Simulation summary

A Cl atom (in Cl4Mo; bonded to Mo, and to W of the surface; one of 2 alike) of the adsorbed product of the step MoCl5 → MoCl4* + Cl* on adsorbate-free W (110) facet (coverage 0.88 per nm²) was studied in RPBE ΔSCF on r²SCAN+rVV10 geometries (remark: its lab check passed, but had no case like this; the product may have lower forms), where its Fermi-referenced Cl 2p3/2 XPS binding energy calibrated to a single measured peak equals 198.95 eV.
Within HSE06-D3(BJ)//r²SCAN+rVV10, the reaction Y* + 3 F* + 2 pyridine(g) → Y vacancy + YF3(py)2(g) (py = pyridine) at a top Y atom (originally bonded to 8 F) on YF3(010) (1.66 nm² cell) (remark: not checked against measurements) is found to have an overall reaction energy, normalised to the number of atoms removed of 3.46 eV.
the gas-phase dissociation SiF3(StBu) → SiF3 + StBu was studied in r²SCAN-D4//ωB97X-D3(BJ) (remark: not checked against measurements), where its bond dissociation energy D_0 equals 3.90 eV.
A surface O atom (bonded to Ir, and to C and Ga of the adsorbate; 1.0 Å above the adsorbate-free surface's top heavy atom) beside reacted GaEt3 (split into C2H5Ga (on Ir and O), C2H5 (on O) and C2H5 (on Ir)) on (2×2)-O_fcc/Ir(111) at θ_O = 0.25 (coverage 0.98 per nm²) was studied in PBEsol ΔSCF on r²SCAN+rVV10 geometries (remark: its lab check passed, but had no case like this; other products may be lower), where its Fermi-referenced O 1s XPS binding energy calibrated to a single measured peak equals 530.82 eV.
Within r²SCAN on r²SCAN+rVV10 geometries, the reaction Si-O + H2 → Si-H + H-O of one molecule with one Si-O bond in Si28B6P4O75 model of BPSG with three B and two P for every 14 Si (at one 1.6 Å bond picked for a low transition state, with the attacked Si bonded to 4 O, and the leaving O to 2 Si at an angle of 149° to the bond) (remark: the same calculation in r2SCAN+rVV10 missed its lab check on reaction energies; the glass is a bond-switching model) is found to have an energy change on reaction, starting from the free gas and the gas-free glass (negative when favoured) of 1.04 eV.
P on N's site in β-Si3N4 (space group P63/m) (on the 6h site with 3 Si neighbours at a mean 1.74 Å) was studied in G₀W₀@r²SCAN + r²SCAN relaxation energies (remark: the host's gap may be too narrow; not converged with the cell's size; not checked against measurements), where its E(0/+) - E_VBM equals 0.93 eV and its E(2-/0) - E_VBM equals 5.48 eV.
the isolated neutral F–Cu diatomic system (lowest electronic state found, relative to the separate atoms) was studied in scalar-relativistic Hartree-Fock (remark: not checked against measurements), where its pair potential V(r) at r = 0.15 Å equals 8901.6 eV, its pair potential V(r) at r = 0.2 Å equals 5043.0 eV, its pair potential V(r) at r = 0.25 Å equals 3156.0 eV, its pair potential V(r) at r = 0.3 Å equals 2128.5 eV, its pair potential V(r) at r = 0.35 Å equals 1450.4 eV and its pair potential V(r) at r = 0.4 Å equals 988.4 eV.
Within LAK on r²SCAN geometries, an O atom (bonded to 4 In; 3.62 Å from the defect) at interstitial H (charge -1; as a hydroxyl; nearest metals In at 2.7 Å, In at 2.9 Å, In at 2.9 Å, In at 3.0 Å and In at 3.2 Å) in amorphous In2O3 (remark: such values missed their lab check; a learned potential made the glass; the structure isn't a minimum in HSE06; it may ionize in a larger cell; metals trap two of the electrons, and in HSE06 such forms are almost never as stable as charge +1; includes a lasting rearrangement of the glass) is found to have a C_Q (e²qQ/h) of ¹⁷O of 1.88 MHz.